[r2SCAN+rVV10] pristine rhodium (111) substrate, surface Rh atom (bonded to 9 Rh, and to Co of the adsorbate; level with the adsorbate-free surface's top heavy atom; one of 3 alike) beside the adsorbed product of the step Co(C5H5)(CO)* → Co(C5H5)* + CO* (earlier: CoCp(CO)2 dissociates at its bond to CO), adsorbate coverage of 1.01 per nm² (remark: may be in another magnetic state; the product may have lower forms): shortest bond length Rh-Rh = 2.61 Å, longest bond length Rh-Rh = 2.76 Å, bond length Rh-Co (to the adsorbate) = 2.42 Å